First-principles data

We ran HSE on a ScZr4Co5(1 0 1) slab (space group P4/mmm) (9.2 Å thin film) and found that its vacuum work function is 3.59 eV.
When a Ti2Te(1 0 1) slab (space group I4/mmm) (13.0 Å thin film) is calculated with LDA+SOC, the vacuum work function is 3.11 eV.